Computed values

| Compound | Space group | Functional | Result | experiment |
|---|---|---|---|---|
| tetragonal AuSb2Sc | P4/nmm, No. 129 | DFT-r2SCAN | compression modulus 80 GPa | - |
| monoclinic GdI6K3 | C2, No. 5 | r2SCAN+rVV10 | effective density of states in the valence band at 300 K 7.8e+19 per cm³; energy separation to the next valence band of the same spin 0.02 eV; energy separation between the spin-up and spin-down valence-band maxima 0.07 eV | - |
| tetragonal CeCo4EuSi4 | P4/mmm, No. 123 | DFT-r2SCAN | product of resistivity and electron mean free path along the least favourable axis 22.9 ×10⁻¹⁶ Ω m²; degree of transport spin polarisation -82 % | - |
| monoclinic S4SnTi2 | C2/m, No. 12 | DFT-HSE06 | computed bandgap 0.00 eV | - |
| monoclinic CuO12P3Th2 | C2/c, No. 15 | DFT-r2SCAN | c-axis hole effective mass 1.6 m_0; hole mass along the b-axis 46 m_0 | - |
| triclinic O2PbRb | P-1, No. 2 | DFT-r2SCAN | energy above hull (E_hull) 0.0 meV per atom; atomization energy per atom 3.64 eV per atom; crystal density 6.85 g/cc; heat of formation with spin-orbit effects included -1.278 eV per atom | - |
| monoclinic sodium chromium pyrophosphate | P21/c, No. 14 | r2SCAN+U | second-order elastic constant C11 174 GPa; second-order elastic constant C12 48.8 GPa; second-order elastic constant C13 57.2 GPa; second-order elastic constant C22 118 GPa; second-order elastic constant C23 65.6 GPa; second-order elastic constant C33 175 GPa | - |
| C22H30CuN4O14S2 | P-1 | r2SCAN+rVV10 | me* (DOS) 14 m_0; electron effective density of states (Nc) at 300 K 1.3e+21 per cm³; E(next same-spin CB) − E(lowest CB) 0.92 eV; E_CBM(opposite spin) − E_CBM 0.90 eV; hole density-of-states effective mass 13 m_0; effective density of states in the valence band at 300 K 1.1e+21 per cm³ | - |
| rhombohedral Cl6LiNa2Pu | R3, No. 146 | r2SCAN+U | formation energy per atom -2.20 eV per atom | - |
| tetragonal MoNi5Zn4 | P4/mmm, No. 123 | DFT-r2SCAN | PDOS(EF) of molybdenum 4d orbitals per eV per atom of Mo 0.93; PDOS(EF) of nickel 3d orbitals per eV per atom of Ni 0.45; PDOS(EF) of zinc 3d orbitals per eV per atom of Zn 0.011 | - |
| Ca5Cu2Cd | I4/mcm | DFT-r2SCAN | Cu-site Vzz -2.49 ×10²¹ V/m²; Cu quadrupolar asymmetry parameter ηQ 0.33; Cu NQCC (absolute value) 13.2 MHz; highest Cu NQR frequency 6.73 MHz; Cd-site Vzz -2.99 ×10²¹ V/m²; Cd quadrupolar asymmetry parameter ηQ 0.00 | - |
| orthorhombic Cs2MnO4Si | Cmc21, No. 36 | r2SCAN+U | largest sphere-integrated spin magnetic moment 3.98 Bohr magnetons; avg. spin splitting (VBM − 1 eV to VBM) 0.002 eV; mean spin splitting ⟨ΔEs⟩ of the empty bands (lowest 1 eV) 0.015 eV; min E(other magnetic orders) − min E(altermagnetic orders) 0.3 meV per magnetic atom | - |
| trigonal Pr2S2Te | P-3m1, No. 164 | r2SCAN+rVV10 | Te-site Vzz -2.74 ×10²¹ V/m²; Te quadrupolar asymmetry parameter ηQ 0.00; S-site Vzz -0.83 ×10²¹ V/m²; S quadrupolar asymmetry parameter ηQ 0.00; S NQCC (absolute value) 1.40 MHz; highest S NQR frequency 0.700 MHz | - |
| orthorhombic Ga3PtY4 | Imm2, No. 44 | DFT-r2SCAN | G 40.9 GPa; Young's modulus E 105 GPa; Poisson coefficient 0.28; crystal density 6.73 g/cc; bulk modulus B 79.5 GPa; elastic anisotropy index Aᵁ 0.64 | - |
| orthorhombic BPd3 | Imm2, No. 44 | DFT-r2SCAN | G 42.4 GPa; Young's modulus E 118 GPa; Poisson coefficient 0.39; crystal density 10.5 g/cc; bulk modulus B 171 GPa; elastic anisotropy index Aᵁ 2.8 | BPd3 (Pnma): density = 10.925 g/cm³ (X-ray) |
| tetragonal F4La2S2Sr | I4/mmm, No. 139 | DFT-HSE06 | computed smallest valence-to-conduction band separation at the same k-point 2.74 eV; computed band gap with SOC 2.69 eV | - |
| tetragonal AuCr4V5 | P4/mmm, No. 123 | DFT-r2SCAN | dip position in the reflection spectrum 660 nm; reflectance at the dip minimum 50 % | - |
| tetragonal CaLi2S4Si | I-42m, No. 121 | r2SCAN shifted to the HSE06 gap | photon energy hν at the 1 per micron onset of direct absorption 4.69 eV; computed absorption onset energy minus bandgap 0.98 eV; photon energy hν at the 10 per micron onset of direct absorption 4.99 eV; coefficient of direct absorption for 589 nm light 0.00 per μm; ideal PCE at 0.5 μm absorber thickness (direct transitions only) 0.0 % | - |
| monoclinic ClF2NaSn | P21/m, No. 11 | DFT-r2SCAN | computed lowest direct bandgap including spin-orbit interaction 4.08 eV | - |
| orthorhombic GaSc3Zn | Cmcm, No. 63 | DFT-r2SCAN | electronic density of states at the Fermi level N(EF) 0.58 per eV per atom | - |
| orthorhombic Mg3Ni2Sn3 | Cmcm, No. 63 | DFT-r2SCAN | volume 19.6 A^3/atom | - |
| monoclinic Au5PdZr6 | C2/m, No. 12 | DFT-r2SCAN | magnetic moment 0.00 Bohr magnetons per atom | - |
| Ba8RhAu2Sb | P2/m | DFT-r2SCAN | volume 49.0 A^3/atom | - |
| half-Heusler LuPtSb | F-43m, No. 216 | DFT-r2SCAN | formation energy per atom -1.31 eV per atom | - |
| tetragonal Pt4RhRu | P4/mmm, No. 123 | DFT-r2SCAN | compression modulus 273 GPa | - |
| orthorhombic Ir4Ta3W | Pmmm, No. 47 | DFT-r2SCAN | minimum tantalum–iridium bond distance d_min 2.72 Å; minimum tantalum–tungsten bond distance d_min 2.77 Å; minimum tungsten–iridium bond distance d_min 2.78 Å | - |
| orthorhombic AuCu2PtZn4 | Pmm2, No. 25 | DFT-r2SCAN | density of states at the Fermi energy including spin-orbit interaction 0.27 per eV per atom | - |
| orthorhombic Ca6SnZn5 | Immm, No. 71 | DFT-r2SCAN | PDOS(EF) of calcium 3d orbitals per eV per atom of Ca 0.51; PDOS(EF) of zinc 3d orbitals per eV per atom of Zn 0.005; PDOS(EF) of tin 5s orbitals per eV per atom of Sn 0.032; PDOS(EF) of tin 5p orbitals per eV per atom of Sn 0.33 | - |
| tetragonal As2CaY2 | P4/mbm, No. 127 | DFT-r2SCAN | electronic density of states at the Fermi level N(EF) 0.17 per eV per atom | - |
| cubic Al12IrY4 | Im-3m, No. 229 | DFT-r2SCAN | mean atoms-in-molecules (AIM) charge on Y 1.39 e; mean atoms-in-molecules (AIM) charge on Ir -4.22 e; mean atoms-in-molecules (AIM) charge on Al -0.11 e | - |
| monoclinic potassium dithioferrate | C2/c, No. 15 | r2SCAN shifted to the HSE06 gap | computed absorption onset energy minus bandgap 0.16 eV; photon energy hν at the 10 per micron onset of direct absorption 2.98 eV; coefficient of direct absorption for 589 nm light 0.00 per μm; ideal PCE at 0.5 μm absorber thickness (direct transitions only) 9.3 % | - |
| cubic NbRe | Pm-3m, No. 221 | DFT-r2SCAN | real permittivity ε′ at 633 nm -2.5; imaginary dielectric function ε2(633 nm) 30 | - |